Simulation summary

compound & symmetry & functional & remark & heat of formation [eV per atom] \\
\hline
Al8P4Sb3As & R3m & DFT (PBE) & doubtful: it includes the strain energy of another functional's geometry & -0.38 \\
Hf$_{2}$TiSe$_{3}$Te$_{3}$ & Cm & MACE-MPA-0 (machine-learned potential) & doubtful: it includes the strain energy of another functional's geometry & -1.03 \\
Mg$_{2}$Zn$_{2}$HF$_{7}$ & Cm & DFT (PBE) & - & -2.58 \\
orthorhombic PdGe & - & DFT (PBE) & doubtful: it includes the strain energy of another functional's geometry & -0.45 \\